{"compound": "trigonal MgAl₂Si₂", "space_group": "P3̄m1, No. 164", "system": "(112̄0) face, 4.1 Å thick film", "method": "DFT (PBEsol)", "E_surf [J m-2]": 0.96}